Calculated properties

r2SCAN+rVV10 gives the reaction Si-H* + RuCp2 → Si-Ru(C5H5)* + CpH (RuCp2 = bis(cyclopentadienyl)ruthenium) on Si(110), with one H on each top Si atom (1.25 nm² cell) (remark: other bonds change too) a Ru-Si distance of the bond formed in the reaction, in the product geometry of 2.47 Å.